ordered Mg0.8Cd0.2S (P3m1), mobile holes (h⁺)
functional: r²SCAN + SOC
peak τ-scaled power factor σS²/τ at 300 K: 3.5 ×10¹⁰ W/(m K² s)
peak τ-scaled power factor σS²/τ at 600 K: 8.1 ×10¹⁰ W/(m K² s)
peak τ-scaled power factor σS²/τ at 900 K: 14 ×10¹⁰ W/(m K² s)

Cd2ZnTe2Se (Cmc21), Mn atom occupying a Zn lattice site, in the growth that favours it most
functional: r²SCAN+rVV10 with HSE06 band edges
remark: further charges may be stable
formation energy (EF = Eg/2): 0.10 eV

Sn2VF6 (C2/m)
functional: r²SCAN + SOC
orbital magnetic moment of vanadium with spins along [−0.39 0 1]: -0.032 μ_B

YOF (Pnma), Y vacancy
functional: r²SCAN with HSE06 band edges
remark: further charges may be stable
(+2/+1) thermodynamic transition level above the valence band edge: 1.14 eV
(+2/+1) thermodynamic transition level below the conduction band edge: 5.51 eV
(+1/0) thermodynamic transition level above the valence band edge: 1.26 eV
(+1/0) thermodynamic transition level below the conduction band edge: 5.40 eV
(0/−2) thermodynamic transition level above the valence band edge: 1.79 eV
(0/−2) thermodynamic transition level below the conduction band edge: 4.86 eV

NH4Al(CO3)(OH)2 (Pnma), conduction-band electrons
functional: r²SCAN + SOC
maximum PF/τ at 300 K with a Seebeck coefficient of at least 100 μV/K in magnitude: 3.3 ×10¹⁰ W/(m K² s)

TaFe2Ir (P4/mmm), 193Ir Mössbauer parameters
functional: r²SCAN
Ir quadrupole splitting: 0.84 mm/s
Ir-site Vzz: 5.44 ×10²¹ V/m²
electric field gradient asymmetry η at the iridium nucleus: 0.00

SrCa2Pd3Pt6 (R-3m)
functional: r²SCAN
Pt-site Vzz: -19.6 ×10²¹ V/m²
electric field gradient asymmetry η at the platinum nucleus: 0.62

NbV3Ru4 (P4/mmm)
functional: r²SCAN + SOC
magnetocrystalline anisotropy coefficient: -0.018 MJ/m³
anisotropy energy E_ani: -0.013 meV per magnetic atom

Ca2SnO4 (Imma), interstitial Ca, in the growth that favours it most
functional: r²SCAN with HSE06 band edges
remark: further charges may be stable
formation energy (EF = Eg/2): -0.92 eV

Ba3ZnON2 (P4/mmm), O on the N site, in the growth that favours it most
functional: r²SCAN with HSE06 band edges
remark: further charges may be stable
formation energy (EF = Eg/2): 0.24 eV

PdAu2Bi (Pmmn), 197Au Mössbauer parameters
functional: r²SCAN
Au quadrupole splitting: 1.31 mm/s
Au-site Vzz: 12.3 ×10²¹ V/m²
electric field gradient asymmetry η at the gold nucleus: 0.22

Ca3Ta2O8 (C2/c), conduction-band electrons
functional: HSE06 + SOC
remark: The electrons are so heavy that they may hop rather than move in bands, which the calculation assumes
peak τ-scaled power factor σS²/τ at 300 K: 9.7 ×10¹⁰ W/(m K² s)
peak τ-scaled power factor σS²/τ at 600 K: 12 ×10¹⁰ W/(m K² s)
peak τ-scaled power factor σS²/τ at 900 K: 12 ×10¹⁰ W/(m K² s)

Cd (0001)/Si3N4 (0001) (β-silicon nitride structure) interface
functional: r²SCAN+rVV10
remark: this method failed its lab check
angle of contact: 43 °

Ca3Pt4Al4 (I-43m)
functional: r²SCAN
Pt-site Vzz: -14.6 ×10²¹ V/m²
electric field gradient asymmetry η at the platinum nucleus: 0.00

junction between In0.375Al0.3125Ga0.3125P and Al0.1875Ga0.8125As0.375P0.625 on a (001) GaAs substrate
functional: HSE06 + SOC
Ec(Al0.1875Ga0.8125As0.375P0.625) - Ec(In0.375Al0.3125Ga0.3125P): -0.062 eV

Ag2HgBr3Cl (Cm)
functional: r²SCAN+rVV10
Hg-site Vzz: -26.9 ×10²¹ V/m²
electric field gradient asymmetry η at the mercury nucleus: 0.13
magnitude of the Hg quadrupole coupling constant: 252 MHz
position of the highest-frequency peak in the mercury NQR spectrum: 126 MHz

Ta4MoFe (P4/mmm)
functional: r²SCAN + SOC
magnetocrystalline anisotropy coefficient: 1.72 MJ/m³
anisotropy energy E_ani: 1.1 meV per magnetic atom

I4/mmm Bi2O2Se(103) on Fm-3m ThO2(110)
functional: r²SCAN+rVV10 with HSE06 band edges
Ec(Bi2O2Se) - Ec(ThO2): -3.60 eV

Al5Sb3Te3 (Pmm2)
functional: r²SCAN+rVV10
vibrational Helmholtz free energy at 200 K: 8 meV/atom

Pb2V2O5(SeO3)2 (P-1), on the r2SCAN structure
functional: G0W0@PBE
calculated bandgap energy: 4.07 eV
lab value: Pb2V2O5(SeO3)2 (triclinic): band gap = 2.39 eV

CaSc5In3 (P63/mcm)
functional: r²SCAN
magnetic transition temperature from mean-field theory (MFT): 204 K
Weiss constant θ: 203 K

SrAg2SnS4 (I222)
functional: r²SCAN
one-dimensional rms displacement of Ag atoms at 298 K: 0.159 angstrom
one-dimensional rms displacement of Sr atoms at 298 K: 0.141 angstrom
one-dimensional rms displacement of Sn atoms at 298 K: 0.106 angstrom
one-dimensional rms displacement of S atoms at 298 K: 0.122 angstrom

a-TiO2/1L MoSe2 interface
functional: r²SCAN with hybrid band edges
remark: a learned potential made the glass; this method failed its lab check
Ec(TiO2) - Ec(MoSe2): 0.006 eV

LiNO3 (R-3c), at 300 K
functional: r²SCAN
50% thermal conductivity accumulation frequency: 114 1/cm

Sc2IrPt (P4/mmm), 193Ir Mössbauer parameters
functional: r²SCAN
Ir quadrupole splitting: 1.13 mm/s
Ir-site Vzz: 7.33 ×10²¹ V/m²
electric field gradient asymmetry η at the iridium nucleus: 0.00

Sr12Al14O33 (I-4)
functional: r²SCAN
remark: signs depend on the cell's orientation
nonlinear optical coefficient d14: 0.10 pm/V

HfFe4In (F-43m)
functional: r²SCAN
universal anisotropy factor AU: 2.1

Ti2Mn2RhIrAl2 (P-4m2)
functional: r²SCAN + SOC
magnetocrystalline anisotropy coefficient: 0.39 MJ/m³
anisotropy energy E_ani: 0.27 meV per magnetic atom

RaAm(PO4)2 (C2/c)
functional: r²SCAN shifted to the HSE06 gap
E_onset (direct absorption, α = 10/μm): 2.71 eV

La3Hg2 (I4/mmm)
functional: r²SCAN
Hg-site Vzz: -6.44 ×10²¹ V/m²
electric field gradient asymmetry η at the mercury nucleus: 0.00
magnitude of the Hg quadrupole coupling constant: 60.2 MHz
position of the highest-frequency peak in the mercury NQR spectrum: 30.1 MHz

Cs2AuICl6 (I4/mmm)
functional: r²SCAN+rVV10 shifted to the HSE06 gap
n(589 nm): 1.81

K3CeNp2Se6 (C2/m)
functional: r²SCAN+rVV10 shifted to the HSE06 gap
calculated onset–gap separation (E_onset − E_gap): 0.50 eV
E_onset (direct absorption, α = 10/μm): 2.40 eV
direct absorption coefficient at 589 nm: 0.56 per μm
maximum theoretical PV efficiency for a 0.5-micrometer-thick absorber (direct absorption only): 15.3 %